Computed values

Formula & Case & Method & Remark & Result \\
\hline
a-SiO₂ terminated by OH at an areal density of 4.1 nm⁻² & band of the symmetric C-H stretch of CH3 bonded to Si (2 modes per cell) at the reacting site after the step O-H* + SiMe3(NEt2) → O-SiMe2(NEt2)* + CH4, 1.5 nm² surface cell & rev-vdW-DF2 & such values missed their lab check in r2SCAN+rVV10; one small patch, and a learned potential made the glass; the product may have lower forms & harmonic wavenumber (intensity-weighted mean) 2941 cm-1 \\
complex of one oxygen vacancy and 2 fluorine atoms near the interface of Al₂O₃ on Ge(001) & interface 1 (upper Ge(001) against Al₂O₃) + 0.4 Å into a-Al₂O₃ & HISS & one site in one model; not checked against measurements & passivation reaction energy (negative if exothermic) exchanging atoms with F2 molecules (Fermi level at mid-gap of Ge) -7.53 eV; passivation reaction energy (negative if exothermic) from 2 HF, releasing H2 (Fermi level at mid-gap of Ge) -1.45 eV \\
diffusion of the Al vacancy in bulk θ-CuAl2 & - & r2SCAN & this method missed its lab check & migration barrier 0.56 eV \\
elementary step RuCl₄* → RuCl₃* + Cl* on B-covered Ru(0001) with 23.6 preadsorbed B atoms per nm² & supercell area of 1.02 nm² & r²SCAN+rVV10//rev-vdW-DF2 & the same calculation in rev-vdW-DF2 missed its lab check on clean surfaces' barriers; the layer has a lower arrangement that the search missed; the barrier may be far too high, as the path may not begin at the reactant's lowest pose; the layer rearranges into a higher form than its reference, and a lower one may exist; the search may have missed a lower arrangement of the layer; may be bound too weakly, as this method favours another spin & energy of the transition state relative to the gas-phase reactant -4.21 eV; energy of the transition state less that on the clean surface, both relative to the gas 2.23 eV \\